Calculated properties

Task: estimate the rev-vdW-DF2 result for atomic Cl on the Si/Ti-terminated Ti5Si3(0001) surface (2.1 Cl atoms/nm², most stable site).
Answer: frequency ν of the softest of the three localized Cl modes with the host held fixed 181 cm⁻¹, ν_mid(Cl) (middle of 3 modes, fixed host) 182 cm⁻¹ and highest of the three Cl normal-mode frequencies in a rigid host 217 cm⁻¹

Task: estimate the DFT (r2SCAN) result for an additional Cl atom in a-W₂N (in one cell, at the highest saddle of the easiest endless path, with nearby atoms W 2.40, W 2.47, W 2.49, N 2.57, W 2.57, N 2.62, N 2.66, W 2.71, W 2.95 Å away) (remark: a learned potential made the glass; no mode is imaginary here, as the unstable one also moves the host).
Answer: frequency of the lowest of three localized Cl vibrations with the host held fixed 194 cm⁻¹, ν_2 of Cl (fixed host, ν_1 ≤ ν_2 ≤ ν_3) 297 cm⁻¹ and highest of the three normal-mode frequencies of chlorine in a rigid host 365 cm⁻¹

Task: estimate the DFT (r2SCAN) result for an additional Cl atom in a-Al₆₀Ti₄₀ (in one cell, at the highest saddle of the easiest endless path, with nearby atoms Ti 2.26, Al 2.29, Ti 2.33, Ti 2.34 Å away) (remark: a learned potential made the glass; no mode is imaginary here, as the unstable one also moves the host).
Answer: frequency of the lowest of three localized Cl vibrations with the host held fixed 142 cm⁻¹, ν_2 of Cl (fixed host, ν_1 ≤ ν_2 ≤ ν_3) 325 cm⁻¹ and highest of the three normal-mode frequencies of chlorine in a rigid host 341 cm⁻¹

Task: estimate the DFT (r2SCAN) result for an additional Cl atom in a-W₂C (in one cell, at the most stable site, with nearby atoms W 2.36, W 2.36, W 2.44, W 2.50, C 2.63, W 2.88 Å away) (remark: a most stable site has a host atom moved to another place, and a lower one may have been missed; a learned potential made the glass).
Answer: frequency of the lowest of three localized Cl vibrations with the host held fixed 294 cm⁻¹, ν_2 of Cl (fixed host, ν_1 ≤ ν_2 ≤ ν_3) 324 cm⁻¹ and highest of the three normal-mode frequencies of chlorine in a rigid host 378 cm⁻¹

Task: estimate the DFT (r2SCAN) result for an extra Cl atom in amorphous Ru70Ta30 (in one cell, at the highest saddle of the easiest endless path, with nearby atoms Ru 2.27, Ru 2.28, Ru 2.31, Ta 2.46, Ru 2.60, Ru 2.69, Ta 2.93 Å away) (remark: a learned potential made the glass; no mode is imaginary here, as the unstable one also moves the host).
Answer: frequency of the lowest of three localized Cl vibrations with the host held fixed 231 cm⁻¹, ν_2 of Cl (fixed host, ν_1 ≤ ν_2 ≤ ν_3) 289 cm⁻¹ and highest of the three normal-mode frequencies of chlorine in a rigid host 344 cm⁻¹